interstitial hydrogen near the interface between amorphous Al2O3 and the underlying amorphous In3GaZn2O8, 0.5 Å deep in amorphous Al2O3 measured from interface 2, site bonded to 1 O for charge +1 and to 1 In + 1 Zn for charge -1, Fermi level at the VBM of amorphous In3GaZn2O8, H2 molecules as reservoir by HSE (remark: one site in one model; its depth differs with its charge; not checked against measurements) => ΔE_f, charge state +1 -3.12 eV
Si(CH3)2(OCH(CH2N(CH3)2)(CH3)) adsorbed on Cu(111) by rev-vdW-DF2 => O–Si bond length in the adsorbate 1.73 angstrom, largest Si-C bond length inside the adsorbate 1.90 angstrom
dissociation of SiClN(C(CH3)(NCH(CH3)2))(CH(CH3)2)* into SiN(C(CH3)(NCH(CH3)2))(CH(CH3)2)* and Cl* on the Si-terminated CoSi2(111) surface by optB88-vdW//rev-vdW-DF2 (remark: not checked against measurements) => surface reaction energy ΔE, each adsorbate in its own cell 0.00 eV
molybdenite (MoS2) (space group P63/mmc, hexagonal), boron interstitial (B_i) by HSE => nearest-neighbor B-S distance (charge state +3) 1.98 angstrom, nearest-neighbor B-S distance (charge state +1) 1.86 angstrom, nearest-neighbor B-S distance (charge state -1) 1.70 angstrom
amorphous In-Ga-Zn oxide (In:Ga:Zn = 1:1:2), Ga atom (neighbours O at 1.85, 1.86 and 1.88 Å; H at 1.70 Å; nearest metal Ga at 3.14 Å; 1.7 Å from the defect) at an O vacancy holding one H (charge +1; as H on metal; the missing O was bonded to 2 Ga and 1 Zn; nearest metals Ga at 1.8 Å, Ga at 2.1 Å, Ga at 3.2 Å, Zn at 3.4 Å and Zn at 3.4 Å) by LAK on r²SCAN geometries (remark: such values missed their lab check; a learned potential made the glass; includes a lasting rearrangement of the glass) => ⁷¹Ga C_Q 16.3 MHz, EFG asymmetry parameter η 0.65
a-In–Ga–Zn–O with cation ratio In:Ga:Zn = 4:2:3, O atom (bonded to 3 In; to 4 In without the defect; 2.15 Å from the defect) at interstitial H (charge -1; as a hydroxyl; nearest metals Zn at 2.4 Å, In at 2.6 Å, In at 2.6 Å, In at 3.0 Å and In at 3.0 Å) by LAK on r²SCAN geometries (remark: such values missed their lab check; a learned potential made the glass; it may ionize in a larger cell; metals trap two of the electrons, and in HSE06 such forms are almost never as stable as charge +1; includes a lasting rearrangement of the glass) => ¹⁷O quadrupole coupling constant (C_Q) 3.98 MHz
wurtzite GaN (space group P63mc), interstitial Co, in the lowest form on its migration path by GGA-PBEsol (remark: not checked against measurements) => relaxation volume (charge state +2, electron reservoir at the VBM) 11.9 Å³, defect relaxation volume in charge state +2 at E_F = E_CBM 23.1 Å³
interfacial C at coincident Rh(111)/w-AlN(000-1) (N-terminated), 1 solute per 0.75 nm², 4:3 surface unit cell match, twist angle 30°, AlN strain -0.1% and -0.1% by RPBE (remark: not checked against measurements; an idealized interface, with no sites tried inside the AlN) => E_seg,min (from a bulk Rh interstitial site, negative if bound) -0.40 eV